PET-OMAD-S (machine-learned potential) predicts that Si4Ta4TiZr3 in #38 (remark: doubtful: the cell and its end members may not have kept one structure) has a mixing energy relative to ZrTaSi and TiTaSi in the I4/mmm structure of 10.54 meV per atom.

optB86b-vdW predicts that Si2Ta2TiZr in #107 (remark: doubtful: it includes the strain energy of another functional's geometry) has a mixing energy relative to ZrTaSi and TiTaSi in the I4/mmm structure of 16.14 meV per atom.